Computed values

a stack of amorphous Al2O3 on amorphous InGa3Zn2O8, interface 1 by DFT-HSE06 (remark: one small model of the interface; this method missed its lab check) -> height of the valence band edge of amorphous InGa3Zn2O8 above that of amorphous Al2O3 -0.26 eV, electron barrier height from the amorphous InGa3Zn2O8 CBM to the amorphous Al2O3 CBM 2.84 eV